Simulation summary

compound & space group & system & functional & remark & result \\
\hline
fluorite-type SrCl2 & Fm-3m & -2.4% uniaxial strain along [110], other dimensions held & MACE-MPA-0+D3(BJ) (machine-learned potential) & - & energy relative to the unstrained cell 3.238 meV/atom; uniaxial stress, positive in tension -1.540 GPa \\
IrSF & P3m1 & at 2 GPa & PBEsol+D3(BJ)-ATM+SOC & without LO-TO splitting & highest zone-center phonon 472 cm-1 \\
Ag$_4$SnSb & C2/m & - & PBEsol & - & bulk modulus 85 GPa \\
Pt2SnPb & P-6m2 & - & PBEsol & - & volume 20.9 Å³/atom \\
Hg$_3$SeTe$_2$ & I-4m2 & -2.25% uniaxial strain along [100] & PET-OMAD-S (machine-learned potential) & without LO-TO splitting & highest zone-center phonon 150 cm-1 \\
Zr$_3$S$_2$SeTe$_3$ & R3 & - & mBEEF & doubtful: it includes the strain energy of another functional's geometry & formation energy -1.29 eV/atom \\
TiV$_3$C$_2$P$_2$ & P3m1 & - & PBEsol & - & resistivity at 300 K 23.2 μΩ cm \\
1T-titanium(IV) sulfide & P-3m1 & -2% uniaxial strain along [11-20] & HSE06+D3(BJ) & - & lowest optical phonon at the zone centre (negative if imaginary) 141.8 cm⁻¹ \\
MgZnSeS & P1 & - & r2SCAN & - & lattice constant a 3.848 Å; lattice constant b 6.233 Å; lattice constant c 7.643 Å; density 3.747 g/cm³; mean distance to the nearest neighbour 2.402 Å; shortest distance from S to its first shell of neighbours 2.316 Å \\
AgZnVS2O2 & C2 & - & r2SCAN & - & hole mass (harmonic mean over directions) 0.771 m_e; shear modulus (Hill average) 14.40 GPa; Young's modulus (Hill average) 36.98 GPa; highest zone-centre vibration of the computed cell 834.9 cm⁻¹; energy of mixing from AgZnVO4 and AgZnVS4 in the I-4 structure -10.89 meV/atom; Poisson's ratio (Hill average) 0.284 \\
LaPtAsO$_6$ & P312 & - & HSE06 & - & lowest optical phonon at the zone centre (negative if imaginary) 117.0 cm⁻¹ \\
CsLiSnBr$_4$Cl$_2$ & C2 & -1% biaxial strain in the (001) plane & PET-MAD-S 1.6 (machine-learned potential) & - & energy relative to the unstrained cell 0.569 meV/atom; mean in-plane stress, positive in tension -0.261 GPa \\